First-principles data

[PBEsol] diffusion of the Co self-interstitial along the coincidence interface of Si-terminated CoSi2(111) with bcc Ta(110), matched at 5:8 surface cells, rotated by 24.7°, Ta strained by 0.5% and -1.5% (remark: the same calculation in r2SCAN missed its lab check; an idealized interface): energy of the defect at the boundary minus that of the same defect in bulk CoSi₂ = 0.14 eV
[r2SCAN] diffusion of the Si vacancy along the coincidence interface of Si-terminated CoSi2(111) with Si-terminated 3C-SiC(111), 9:13 heterointerface supercell, azimuthal angle 13.9°, misfit strain of 1.5% and 1.5% accommodated in SiC (remark: this method missed its lab check; an idealized interface): energy of the defect at the boundary minus that of the same defect in bulk CoSi₂ = -0.70 eV
[r2SCAN] diffusion of the Si vacancy along the Σ9 (221)[1-10] symmetric tilt grain boundary in fluorite CoSi2 (remark: not checked against measurements): energy of the defect at the boundary minus that of the same defect in bulk CoSi₂ = -1.37 eV